DFT results

amorphous InGaZnO4 (cooled at 3 K/ps), In atom (bonded to 5 O; to 6 O without the defect; 2.51 Å from the defect) at an O vacancy (charge +2; the missing O was bonded to 1 In, 1 Ga and 2 Zn; nearest metals Zn at 2.2 Å, In at 2.5 Å, Ga at 2.7 Å, Zn at 3.0 Å and In at 3.5 Å)
functional: r2SCAN
remark: such values missed their lab check, which had only other elements; a learned potential made the glass; includes a lasting rearrangement of the glass
C_Q(¹¹⁵In): -346 MHz
electric-field-gradient (EFG) asymmetry η: 0.25